Simulation summary

We ran HSE06 on a (100) slab of titanium niobium oxide (TiNbO4) (Pmma) (7.8 Å film) (remark: doubtful) and found that its electron affinity is 3.6 eV.

We ran PET-MAD-S 1.6 (machine-learned potential) on Ta4GaTe2Se2S4 (Imm2) and found that its volume is 23 Å³ per atom.